Simulation summary

| Compound | Space group | Case | Functional | Work function [eV] |
|---|---|---|---|---|
| Ti$_{2}$TaSi$_{6}$ (001) surface | C222, orthorhombic | d$_{slab}$ = 19.6 Å | optB86b-vdW | 4.02 |
| Pd$_{2}$Ni | - | (001) surface slab, around 12 Å thick, {110} surface in the parent cubic setting | GGA-PBEsol | 4.74 |